Formula, Symmetry, Case, Functional, Remark, Result
hexagonal CsSnSb, "P6_3mc, No. 186", "Te atom occupying a Sb lattice site, 1 in 8", DFT (PBEsol), "doubtful: the moment doesn't fit the electron count, so bands are partly filled on this k-mesh", net μ_spin per cell 0.667 μB; maximum local spin moment 0.068 μB
Y3ScC2Se2, P3m1, "(11-20) surface, 5.5 Å film", HISS, -, calculated band gap 1.16 eV